Computed values

[DFT-HSE06] As vacancy near where Al2O3 meets the cation-terminated (001) face of In0.5Ga0.5As, at a depth of 1.9 Å in In0.5Ga0.5As from interface 2 with Al2O3, bottom In0.5Ga0.5As(001) face with cation termination, site with bonds to 2 Ga and 2 In (remark: one site in one model; one charge is only metastable; the defect moves or rebonds away from this site; includes a wider rearrangement of the stack; this method missed its lab check): -1/-3 CTL relative to the In0.5Ga0.5As VBM = 1.26 eV, E_c − E(-1/-3), In0.5Ga0.5As = -0.74 eV, (-1/-3) charge transition level above the VBM of amorphous Al2O3 = 3.18 eV, depth of the (-1/-3) defect level below the conduction band edge of amorphous Al2O3 = 2.26 eV, -2/-3 CTL relative to the In0.5Ga0.5As VBM = 0.84 eV, E_c − E(-2/-3), In0.5Ga0.5As = -0.32 eV